First-principles data

(100)-oriented Li9Al4 surface (No. 2), 13.0 Å film by PBE+D3(BJ) -> work function Φ 3.68 eV
InGaN2 (P3m1), (11-20) surface, 8.5 Å film by GGA-PBE -> mean nearest-neighbour distance 1.979 Å, slab thickness between the outermost nuclei 7.138 Å, minimum interatomic distance 1.866 Å
PbSn3O8 (Cmmm), (010) surface, 6.9 Å film by PBE+D3(BJ) -> electron affinity (EA) 7.04 eV
PdTa2N3Br3 (No. 8) by DFT-LDA -> directionally averaged hole effective mass (harmonic mean) 0.587 m₀